| Compound | Space group | System | Theory | ΔHf [eV/atom] |
|---|---|---|---|---|
| W3C2 | Pm, monoclinic | - | r²SCAN | -0.07 |
| Au2GeMoO6 | C2/m, monoclinic | - | r²SCAN | -1.29 |
| Ga3AlO6 | P-1, triclinic | - | r²SCAN | -2.39 |
| TiNb2O5 | P-1, triclinic | - | r²SCAN+U | -2.91 |
| NdTiTe3 | Pnma, orthorhombic | NM calculation | r²SCAN+rVV10 | -1.23 |
| Ni10Ge3O16 | R-3m | - | r²SCAN+U | -1.49 |
| LiFeGa4O8 | P2/m | - | r²SCAN+U | -2.08 |
| Ta2RhZn | R-3m, rhombohedral | - | r²SCAN | -0.21 |
| Mn2VS4 | P-1, triclinic | - | r²SCAN+rVV10 | -1.08 |
| MgZnMo2N4 | P-3m1, trigonal | - | r²SCAN | -0.74 |
| Co2Ni4Si3 | Pnma | - | r²SCAN | -0.45 |
| Cs3CdO2(NO3) | P-1 | - | r²SCAN | -1.11 |
| AgInS2 | P3m1, trigonal | - | r²SCAN | -0.55 |
| RaAg2Au4 | C2/m, monoclinic | - | r²SCAN | -0.30 |
| NiMnTi2N4 | Pmmn, orthorhombic | - | r²SCAN | -1.03 |
| AsSe2 | C2, monoclinic | - | r²SCAN+rVV10 | -0.10 |
| Y9C | P63/mcm, hexagonal | - | r²SCAN | -0.10 |
| MgW2CoP4 | P3m1, trigonal | - | r²SCAN+rVV10 | -0.48 |
| Fe2SBr2 | C2/m | - | r²SCAN+rVV10 | -0.59 |
| LaPd6Si3 | P4212 | - | r²SCAN | -0.62 |
| Cu2Ni3S4 | P-1, triclinic | - | r²SCAN+rVV10 | -0.39 |
| CaAgSe2 | P21/c, monoclinic | - | r²SCAN | -1.11 |
| Sc3In2N5 | P-3m1, trigonal | - | r²SCAN | -1.27 |
| Ga2TaO5 | P-1, triclinic | - | r²SCAN | -2.42 |